With HSEsol, we obtain for AuCsTe [#51] a net magnetic moment μ of 0.0 μB/atom.
Calculations on InScB [#166] with r²SCAN yield a net magnetic moment μ of 0.0 μB/atom.
Calculations on TaOs₂Si [#225] with r²SCAN yield a net magnetic moment μ of 0.0 μB/atom.
Calculations on AlZn₄Cd₁₁PTe₁₅ [#8] with HSEsol yield a net magnetic moment μ of 0.0 μB/atom.